DFT results

[HSE06 hybrid DFT] HfNb₃Se₆ (space group No. 148): calculated energy band gap = 1.07 eV
[HSE06+D3(BJ)] HfZrS₄ (space group No. 164), +2.25% (0001) biaxial strain, out-of-plane dimension fixed: calculated energy band gap = 1.84 eV
[PBE0] Ga₅Al₂P₃Sb₄ (space group No. 160), at p = 3 GPa: calculated energy band gap = 0.86 eV
[HSE06 hybrid DFT] La₂Pt₂Hg (space group No. 71), with the lattice vectors of La₂Pt₂Zn: calculated energy band gap = 0.00 eV
[HSE12s] HfTaGa (space group No. 129): calculated energy band gap = 0.00 eV
[WC+SOC] SiTe2 (space group Fd-3m): calculated energy band gap = 0.00 eV
[HSE06 hybrid DFT] Ti₄ZnCoN₂ (space group No. 38), under biaxial strain of +2.4% in the (010) plane: calculated energy band gap = 0.00 eV
[vdW-DF-cx] PbLaKSeTe₂ (space group No. 63): calculated energy band gap = 0.85 eV